Relaxed structures from a DFT study of CH3 adsorbed on Si-terminated IrSi(011) (axes b < a < c) precovered with 12.7 Si per nm²

They can include metastable forms and reference structures, such as a clean host or a free molecule. Learned potentials proposed many of the starting structures, and made any amorphous part.

A slab (CH3Ir48Si68), relaxed in rev-vdW-DF2 with the first 48 atoms held:
120
Lattice="13.176 0 0 -5.5698 11.9409 0 0 0 25" pbc="T T F"
Si 6.923 2.416 6
Si -0.296 2.818 6
Si 2.237 5.401 6
Si 8.194 5.803 6
Si -2.449 8.386 6
Si 3.507 8.788 6
Si 6.04 11.371 6
Si -1.179 11.774 6
Ir 0.398 0.6 6.788
Ir 4.62 2.107 6.788
Ir 8.888 3.585 6.788
Ir -0.066 5.092 6.788
Ir 4.201 6.571 6.788
Ir 8.423 8.078 6.788
Ir -0.485 9.556 6.788
Ir 3.737 11.063 6.788
Ir 6.696 0.194 7.05
Ir 10.963 1.672 7.05
Ir 2.009 3.179 7.05
Ir 6.277 4.657 7.05
Ir -2.677 6.164 7.05
Ir 1.59 7.643 7.05
Ir 5.812 9.15 7.05
Ir -3.096 10.628 7.05
Si 2.703 0.961 7.837
Si 8.66 1.364 7.837
Si 11.193 3.947 7.837
Si 3.973 4.349 7.837
Si 6.506 6.932 7.837
Si -0.713 7.334 7.837
Si 1.82 9.917 7.837
Si 7.777 10.319 7.837
Si 12.434 0.724 8.916
Si 5.215 1.126 8.916
Si 7.747 3.709 8.916
Si 0.528 4.111 8.916
Si 3.061 6.694 8.916
Si 9.018 7.096 8.916
Si -1.625 9.68 8.916
Si 4.331 10.082 8.916
Ir 10.131 0.415 9.704
Ir 1.222 1.894 9.704
Ir 5.444 3.401 9.704
Ir 9.712 4.879 9.704
Ir 0.758 6.386 9.704
Ir 5.025 7.864 9.704
Ir -3.929 9.371 9.704
Ir 0.339 10.849 9.704
Ir -2.257 11.94 9.94
Ir 7.531 1.521 9.967
Ir -1.372 2.994 10.024
Ir 2.854 4.478 9.963
Ir 7.105 5.968 10.007
Ir -1.842 7.494 9.976
Ir 2.435 8.973 9.973
Ir 6.657 10.493 9.979
Si 9.536 2.643 10.713
Si 7.324 8.255 10.708
Si 0.156 8.638 10.679
Si 2.626 11.254 10.743
Si -4.492 11.604 10.677
Si 3.53 2.244 10.833
Si -1.2 5.277 10.767
Si 4.845 5.59 10.819
Si 0.073 2.089 11.84
Si 8.578 4.996 11.845
Si 1.397 5.426 11.797
Si 3.871 7.968 11.793
Si -0.877 11.053 11.81
Si 6.011 2.518 11.864
Si -3.411 8.423 11.871
Si 5.103 11.491 11.852
Ir 5.802 9.184 12.501
Ir 6.67 0.226 12.569
Ir 8.271 2.664 12.706
Ir 2.085 3.232 12.655
Ir -2.641 6.184 12.658
Ir 1.612 7.803 12.65
Ir -1.127 8.731 12.707
Ir -3.14 10.72 12.69
Ir 7.37 11.684 12.655
Ir 7.871 7.215 12.833
Ir 6.317 4.756 12.898
Ir 3.634 5.795 12.908
Ir 3.21 10.282 12.911
Ir 11.005 1.752 12.961
Ir -0.571 4.255 12.969
Ir 4.118 1.313 13.153
Si -0.301 6.575 13.367
Si 0.786 10.006 13.521
Si 1.684 1.002 13.623
Si 8.028 9.554 13.591
Si 9.071 0.553 13.735
Si 4.449 3.588 13.709
Si 10.231 3.976 13.704
Si 5.51 7.039 13.73
Si 12.212 0.656 14.747
Si 4.756 9.345 14.657
Si 5.739 0.427 14.822
Si 0.883 3.481 14.806
Si 8.086 3.901 14.813
Si 1.944 6.639 14.804
Si -2.267 6.886 15.023
Si 2.421 8.925 15.026
Si 8.536 7.318 15.22
Si -1.296 9.035 15.173
Si -3.044 10.537 15.168
Si 7.719 1.632 15.3
Si 2.987 4.519 15.256
Si 6.759 5.799 15.399
Si -0.252 5.549 15.529
Si 3.193 0.77 15.601
Si 0.882 1.52 16.033
Si 8.189 9.531 16.003
Si 0.574 10.194 16.03
Si 6.08 10.672 16.062
H 4.381 11.48 17.681
C 5.376 11.017 17.779
H 6.029 11.707 18.334
H 5.274 10.087 18.358

A slab (CH3Ir48Si68), relaxed in rev-vdW-DF2 with the first 48 atoms held:
120
Lattice="13.176 0 0 -5.5698 11.9409 0 0 0 25" pbc="T T F"
Si 6.923 2.416 6
Si -0.296 2.818 6
Si 2.237 5.401 6
Si 8.194 5.803 6
Si -2.449 8.386 6
Si 3.507 8.788 6
Si 6.04 11.371 6
Si -1.179 11.774 6
Ir 0.398 0.6 6.788
Ir 4.62 2.107 6.788
Ir 8.888 3.585 6.788
Ir -0.066 5.092 6.788
Ir 4.201 6.571 6.788
Ir 8.423 8.078 6.788
Ir -0.485 9.556 6.788
Ir 3.737 11.063 6.788
Ir 6.696 0.194 7.05
Ir 10.963 1.672 7.05
Ir 2.009 3.179 7.05
Ir 6.277 4.657 7.05
Ir -2.677 6.164 7.05
Ir 1.59 7.643 7.05
Ir 5.812 9.15 7.05
Ir -3.096 10.628 7.05
Si 2.703 0.961 7.837
Si 8.66 1.364 7.837
Si 11.193 3.947 7.837
Si 3.973 4.349 7.837
Si 6.506 6.932 7.837
Si -0.713 7.334 7.837
Si 1.82 9.917 7.837
Si 7.777 10.319 7.837
Si 12.434 0.724 8.916
Si 5.215 1.126 8.916
Si 7.747 3.709 8.916
Si 0.528 4.111 8.916
Si 3.061 6.694 8.916
Si 9.018 7.096 8.916
Si -1.625 9.68 8.916
Si 4.331 10.082 8.916
Ir 10.131 0.415 9.704
Ir 1.222 1.894 9.704
Ir 5.444 3.401 9.704
Ir 9.712 4.879 9.704
Ir 0.758 6.386 9.704
Ir 5.025 7.864 9.704
Ir -3.929 9.371 9.704
Ir 0.339 10.849 9.704
Ir 3.307 0.005 9.945
Ir 7.532 1.52 9.973
Ir -1.365 2.997 10.024
Ir 2.848 4.462 9.957
Ir 7.105 5.976 10.013
Ir -1.837 7.496 9.968
Ir 2.436 8.97 9.964
Ir 6.663 10.494 9.979
Si 9.534 2.651 10.701
Si -1.197 5.3 10.727
Si 7.312 8.26 10.726
Si 0.162 8.634 10.708
Si -4.519 11.62 10.7
Si 4.833 5.598 10.836
Si 2.635 11.241 10.761
Si 3.526 2.244 10.877
Si 0.125 2.062 11.837
Si 8.59 5.007 11.848
Si 1.431 5.434 11.795
Si 3.913 8.004 11.813
Si -3.357 8.374 11.825
Si -0.853 11.037 11.799
Si 5.132 11.481 11.847
Si 6.01 2.545 11.873
Ir 5.852 9.226 12.549
Ir 6.668 0.227 12.563
Ir -3.103 10.709 12.613
Ir 8.268 2.676 12.698
Ir 2.101 3.263 12.746
Ir -2.61 6.173 12.662
Ir 1.617 7.782 12.659
Ir -0.567 4.193 12.78
Ir -1.098 8.702 12.755
Ir 7.427 11.7 12.772
Ir 11.002 1.772 12.854
Ir 6.334 4.78 12.91
Ir 3.67 5.846 12.937
Ir 7.908 7.235 12.855
Ir 3.227 10.282 12.954
Ir 4.159 1.371 13.242
Si -0.249 6.473 13.473
Si 0.803 10.009 13.521
Si 1.772 0.983 13.556
Si 8.193 9.514 13.598
Si 9.086 0.572 13.707
Si 10.278 3.983 13.665
Si 4.448 3.653 13.76
Si 5.556 7.052 13.766
Si 12.159 0.953 14.737
Si 4.744 9.202 14.711
Si 5.829 0.492 14.821
Si 0.72 3.924 14.849
Si 8.167 3.921 14.811
Si 2.001 6.792 14.886
Si -2.114 7.006 15.003
Si 2.42 9.071 15.103
Si -3.002 10.672 15.123
Si 8.679 7.348 15.19
Si -1.238 9.188 15.169
Si 6.511 10.596 15.178
Si 7.809 1.674 15.322
Si 2.965 4.622 15.281
Si 6.882 5.836 15.412
Si 3.113 0.948 15.625
Si 0.832 1.879 15.934
Si -0.053 5.977 15.932
Si 0.595 10.321 16.073
Si 8.388 9.523 16.15
C 0.506 1.702 17.788
H -0.505 2.073 18.021
H 0.566 0.646 18.093
H 1.251 2.277 18.357

A slab (CH3Ir48Si68), relaxed in rev-vdW-DF2 with the first 48 atoms held:
120
Lattice="13.176 0 0 -5.5698 11.9409 0 0 0 25" pbc="T T F"
Si 6.923 2.416 6
Si -0.296 2.818 6
Si 2.237 5.401 6
Si 8.194 5.803 6
Si -2.449 8.386 6
Si 3.507 8.788 6
Si 6.04 11.371 6
Si -1.179 11.774 6
Ir 0.398 0.6 6.788
Ir 4.62 2.107 6.788
Ir 8.888 3.585 6.788
Ir -0.066 5.092 6.788
Ir 4.201 6.571 6.788
Ir 8.423 8.078 6.788
Ir -0.485 9.556 6.788
Ir 3.737 11.063 6.788
Ir 6.696 0.194 7.05
Ir 10.963 1.672 7.05
Ir 2.009 3.179 7.05
Ir 6.277 4.657 7.05
Ir -2.677 6.164 7.05
Ir 1.59 7.643 7.05
Ir 5.812 9.15 7.05
Ir -3.096 10.628 7.05
Si 2.703 0.961 7.837
Si 8.66 1.364 7.837
Si 11.193 3.947 7.837
Si 3.973 4.349 7.837
Si 6.506 6.932 7.837
Si -0.713 7.334 7.837
Si 1.82 9.917 7.837
Si 7.777 10.319 7.837
Si 12.434 0.724 8.916
Si 5.215 1.126 8.916
Si 7.747 3.709 8.916
Si 0.528 4.111 8.916
Si 3.061 6.694 8.916
Si 9.018 7.096 8.916
Si -1.625 9.68 8.916
Si 4.331 10.082 8.916
Ir 10.131 0.415 9.704
Ir 1.222 1.894 9.704
Ir 5.444 3.401 9.704
Ir 9.712 4.879 9.704
Ir 0.758 6.386 9.704
Ir 5.025 7.864 9.704
Ir -3.929 9.371 9.704
Ir 0.339 10.849 9.704
Ir 2.861 4.483 9.932
Ir -2.269 11.931 9.94
Ir 7.536 1.522 9.972
Ir -1.387 2.982 10.004
Ir 7.105 5.976 10.007
Ir -1.838 7.487 9.979
Ir 2.443 8.974 9.96
Ir 6.661 10.493 9.982
Si 9.527 2.653 10.72
Si 7.308 8.261 10.731
Si 0.161 8.639 10.665
Si -4.521 11.615 10.715
Si 3.566 2.237 10.78
Si -1.192 5.26 10.787
Si 4.832 5.6 10.847
Si 2.638 11.243 10.761
Si 0.025 2.069 11.819
Si 1.429 5.433 11.788
Si 3.928 8.018 11.804
Si -3.377 8.41 11.835
Si -0.86 11.059 11.796
Si 6.002 2.544 11.882
Si 8.59 5.012 11.857
Si 5.129 11.505 11.856
Ir 2.069 3.181 12.457
Ir 6.685 0.239 12.56
Ir 1.63 7.826 12.606
Ir 5.845 9.236 12.587
Ir 8.263 2.692 12.72
Ir -2.611 6.199 12.686
Ir -1.106 8.751 12.706
Ir -3.121 10.727 12.672
Ir 7.402 11.704 12.765
Ir 11.007 1.808 12.922
Ir 6.295 4.776 12.867
Ir 7.893 7.234 12.857
Ir -0.504 4.296 13.016
Ir 3.637 5.83 12.975
Ir 3.23 10.292 12.958
Ir 4.129 1.335 13.116
Si -0.275 6.609 13.365
Si 0.796 10.034 13.509
Si 1.726 1.047 13.625
Si 8.174 9.515 13.608
Si 9.075 0.576 13.728
Si 4.388 3.618 13.748
Si 10.274 4.003 13.714
Si 5.543 7.044 13.767
Si 1.136 3.522 14.731
Si 4.698 9.16 14.739
Si 5.746 0.477 14.803
Si 12.231 0.937 14.765
Si 8.17 3.897 14.846
Si 1.91 6.712 14.755
Si -2.185 6.895 15.063
Si 2.363 8.992 15.075
Si -2.99 10.534 15.14
Si 8.634 7.328 15.213
Si -1.248 9.045 15.181
Si 6.463 10.568 15.176
Si 7.745 1.648 15.315
Si 3.081 4.653 15.378
Si 6.87 5.797 15.377
Si -0.204 5.506 15.509
Si 3.215 0.776 15.597
Si 0.56 10.267 16.047
Si 0.946 1.642 16.078
Si 8.34 9.499 16.165
C 3.555 5.098 17.158
H 4.306 5.902 17.171
H 3.978 4.21 17.651
H 2.664 5.428 17.714

A slab (CH3Ir48Si68), relaxed in rev-vdW-DF2 with the first 48 atoms held:
120
Lattice="13.176 0 0 -5.5698 11.9409 0 0 0 25" pbc="T T F"
Si 6.923 2.416 6
Si -0.296 2.818 6
Si 2.237 5.401 6
Si 8.194 5.803 6
Si -2.449 8.386 6
Si 3.507 8.788 6
Si 6.04 11.371 6
Si -1.179 11.774 6
Ir 0.398 0.6 6.788
Ir 4.62 2.107 6.788
Ir 8.888 3.585 6.788
Ir -0.066 5.092 6.788
Ir 4.201 6.571 6.788
Ir 8.423 8.078 6.788
Ir -0.485 9.556 6.788
Ir 3.737 11.063 6.788
Ir 6.696 0.194 7.05
Ir 10.963 1.672 7.05
Ir 2.009 3.179 7.05
Ir 6.277 4.657 7.05
Ir -2.677 6.164 7.05
Ir 1.59 7.643 7.05
Ir 5.812 9.15 7.05
Ir -3.096 10.628 7.05
Si 2.703 0.961 7.837
Si 8.66 1.364 7.837
Si 11.193 3.947 7.837
Si 3.973 4.349 7.837
Si 6.506 6.932 7.837
Si -0.713 7.334 7.837
Si 1.82 9.917 7.837
Si 7.777 10.319 7.837
Si 12.434 0.724 8.916
Si 5.215 1.126 8.916
Si 7.747 3.709 8.916
Si 0.528 4.111 8.916
Si 3.061 6.694 8.916
Si 9.018 7.096 8.916
Si -1.625 9.68 8.916
Si 4.331 10.082 8.916
Ir 10.131 0.415 9.704
Ir 1.222 1.894 9.704
Ir 5.444 3.401 9.704
Ir 9.712 4.879 9.704
Ir 0.758 6.386 9.704
Ir 5.025 7.864 9.704
Ir -3.929 9.371 9.704
Ir 0.339 10.849 9.704
Ir 3.307 0.001 9.949
Ir 7.542 1.532 9.997
Ir -1.38 2.977 9.987
Ir 2.849 4.467 9.955
Ir -1.832 7.488 9.977
Ir 2.435 8.967 9.96
Ir 6.668 10.502 9.96
Ir 7.114 5.979 10.054
Si 9.53 2.657 10.749
Si 7.307 8.283 10.68
Si 0.158 8.639 10.677
Si -4.509 11.622 10.711
Si -1.19 5.254 10.768
Si 4.824 5.605 10.812
Si 2.634 11.24 10.756
Si 3.54 2.243 10.853
Si 0.113 2.095 11.829
Si 1.421 5.434 11.791
Si 3.899 8.003 11.792
Si -3.357 8.416 11.821
Si -0.856 11.065 11.804
Si 5.14 11.47 11.825
Si 6.051 2.542 11.895
Si 8.585 4.976 11.885
Ir 5.861 9.231 12.504
Ir 6.697 0.223 12.568
Ir 1.618 7.814 12.641
Ir 2.11 3.242 12.688
Ir -2.623 6.179 12.669
Ir -1.107 8.737 12.719
Ir -3.103 10.727 12.687
Ir 7.421 11.685 12.749
Ir 11.034 1.763 12.822
Ir 8.303 2.707 12.807
Ir 7.902 7.231 12.773
Ir 6.298 4.821 12.92
Ir 3.612 5.817 12.91
Ir 3.238 10.248 12.924
Ir -0.524 4.278 12.984
Ir 4.156 1.329 13.189
Si -0.277 6.584 13.378
Si 0.805 10.014 13.513
Si 5.535 7.07 13.615
Si 8.178 9.496 13.571
Si 9.131 0.517 13.684
Si 1.722 1.022 13.657
Si 4.462 3.609 13.729
Si 10.35 3.953 13.668
Si 12.166 0.882 14.731
Si 4.734 9.025 14.723
Si 5.789 0.438 14.814
Si 0.852 3.477 14.837
Si 1.941 6.668 14.805
Si -2.222 6.91 15.025
Si 2.375 8.962 15.069
Si 6.438 10.503 15.105
Si 8.615 3.678 15.164
Si 2.941 4.505 15.218
Si 7.102 5.428 15.193
Si 8.581 7.272 15.16
Si -1.258 9.054 15.181
Si -3.022 10.519 15.16
Si 7.849 1.516 15.305
Si -0.214 5.587 15.573
Si 3.166 0.77 15.653
Si 0.842 1.539 16.111
Si 8.292 9.439 16.133
Si 0.572 10.233 16.061
C 6.009 5.442 16.745
H 5.205 6.19 16.679
H 5.557 4.451 16.9
H 6.642 5.685 17.613

A slab (Ir48Si68), relaxed in rev-vdW-DF2 with the first 48 atoms held:
116
Lattice="13.176 0 0 -5.5698 11.9409 0 0 0 25" pbc="T T F"
Si 6.923 2.416 6
Si -0.296 2.818 6
Si 2.237 5.401 6
Si 8.194 5.803 6
Si -2.449 8.386 6
Si 3.507 8.788 6
Si 6.04 11.371 6
Si -1.179 11.774 6
Ir 0.398 0.6 6.788
Ir 4.62 2.107 6.788
Ir 8.888 3.585 6.788
Ir -0.066 5.092 6.788
Ir 4.201 6.571 6.788
Ir 8.423 8.078 6.788
Ir -0.485 9.556 6.788
Ir 3.737 11.063 6.788
Ir 6.696 0.194 7.05
Ir 10.963 1.672 7.05
Ir 2.009 3.179 7.05
Ir 6.277 4.657 7.05
Ir -2.677 6.164 7.05
Ir 1.59 7.643 7.05
Ir 5.812 9.15 7.05
Ir -3.096 10.628 7.05
Si 2.703 0.961 7.837
Si 8.66 1.364 7.837
Si 11.193 3.947 7.837
Si 3.973 4.349 7.837
Si 6.506 6.932 7.837
Si -0.713 7.334 7.837
Si 1.82 9.917 7.837
Si 7.777 10.319 7.837
Si 12.434 0.724 8.916
Si 5.215 1.126 8.916
Si 7.747 3.709 8.916
Si 0.528 4.111 8.916
Si 3.061 6.694 8.916
Si 9.018 7.096 8.916
Si -1.625 9.68 8.916
Si 4.331 10.082 8.916
Ir 10.131 0.415 9.704
Ir 1.222 1.894 9.704
Ir 5.444 3.401 9.704
Ir 9.712 4.879 9.704
Ir 0.758 6.386 9.704
Ir 5.025 7.864 9.704
Ir -3.929 9.371 9.704
Ir 0.339 10.849 9.704
Ir 3.304 0.004 9.95
Ir 7.536 1.522 9.972
Ir -1.37 2.991 10.014
Ir 2.857 4.48 9.961
Ir 7.112 5.983 10.02
Ir -1.834 7.492 9.98
Ir 2.442 8.975 9.965
Ir 6.662 10.495 9.985
Si 9.539 2.65 10.711
Si 7.305 8.271 10.734
Si 0.167 8.638 10.68
Si -4.517 11.623 10.718
Si 3.53 2.25 10.837
Si -1.191 5.269 10.783
Si 4.841 5.609 10.824
Si 2.64 11.244 10.764
Si 0.098 2.106 11.842
Si 1.423 5.449 11.8
Si 3.936 8.02 11.812
Si -3.373 8.42 11.835
Si -0.859 11.069 11.802
Si 6.019 2.537 11.864
Si 8.602 5.014 11.851
Si 5.138 11.508 11.856
Ir 6.688 0.241 12.565
Ir 1.641 7.832 12.647
Ir 5.852 9.249 12.608
Ir 8.277 2.684 12.707
Ir 2.106 3.255 12.669
Ir -2.614 6.207 12.68
Ir -1.103 8.752 12.716
Ir -3.112 10.733 12.681
Ir 7.898 7.239 12.849
Ir 7.416 11.712 12.762
Ir 11.017 1.804 12.903
Ir 6.331 4.78 12.881
Ir 3.653 5.827 12.927
Ir -0.535 4.291 13
Ir 3.233 10.294 12.957
Ir 4.139 1.336 13.157
Si -0.267 6.603 13.371
Si 0.798 10.036 13.514
Si 8.18 9.519 13.608
Si 9.093 0.578 13.726
Si 1.723 1.042 13.658
Si 4.469 3.615 13.712
Si 10.257 4.003 13.702
Si 5.543 7.037 13.756
Si 4.684 9.154 14.742
Si 5.769 0.464 14.813
Si 12.212 0.923 14.758
Si 0.944 3.519 14.838
Si 8.134 3.912 14.821
Si 1.972 6.665 14.805
Si -2.203 6.904 15.048
Si 2.354 8.962 15.066
Si 8.607 7.326 15.217
Si -1.25 9.052 15.186
Si -2.998 10.54 15.151
Si 6.452 10.553 15.165
Si 7.759 1.653 15.31
Si 3.046 4.561 15.289
Si 6.825 5.804 15.415
Si -0.199 5.575 15.539
Si 3.21 0.782 15.628
Si 0.9 1.585 16.12
Si 0.571 10.254 16.057
Si 8.331 9.5 16.168
